DFT results

rVV10 gives Si6H12N3OP (space group R3m) an average electron effective mass of 0.72 m₀.
r²SCAN+D4 gives SeS (selenium monosulfide) (space group P1) (pressure: 6 GPa) an average electron effective mass of 0.81 m₀.
r²SCAN+D3(BJ) predicts that In2Sc2SeS5 (space group Cm) has an average electron effective mass of 0.25 m₀.
PBEsol gives AuP3O8 (space group C2/m) an average electron effective mass of 0.61 m₀.
PBEsol+D3(BJ) gives Cd3SnS4 (space group Pm) an average electron effective mass of 0.34 m₀.
HSE06 predicts that Li5PSe (space group P4/mmm) (on the lattice of Li5PS) has an average electron effective mass of 0.45 m₀.
optB86b-vdW gives ZrS3 (zirconium trisulfide) (space group Cmcm) (pressure: 3 GPa) an average electron effective mass of 0.75 m₀.
PBEsol gives CuC4N6 (space group P4_2/mnm) (remark: doubtful) an average electron effective mass of 5.60 m₀.
mBEEF predicts that C24H14N2O2Se2 (space group P21/c) (remark: doubtful) has an average electron effective mass of 5.28 m₀.
PBEsol+D3(BJ) gives HgZn5S6 (space group P1) an average electron effective mass of 0.14 m₀.
PBEsol predicts that MnCuO2 (space group P-1) ((001) in-plane biaxial strain of +2%) has an average electron effective mass of 0.86 m₀.
r²SCAN+rVV10 predicts that CrSeBr (chromium selenide bromide) (space group C2/m) has an average electron effective mass of 0.65 m₀.
LDA predicts that AgZnGaS3 (space group Cm) (+2% biaxial strain in the (001) plane, other dimensions held) has an average electron effective mass of 0.12 m₀.
r²SCAN predicts that chalcopyrite-type CuPN2 (uniaxially strained by -2.4% along [001]) has an average electron effective mass of 0.40 m₀.
MS0 gives AlGaBAs3 (space group Cm) (remark: doubtful) an average electron effective mass of 0.29 m₀.
rVV10 predicts that C9H9NO2 (space group P-1) ((001) in-plane biaxial strain of -1.2%) has an average electron effective mass of 1.40 m₀.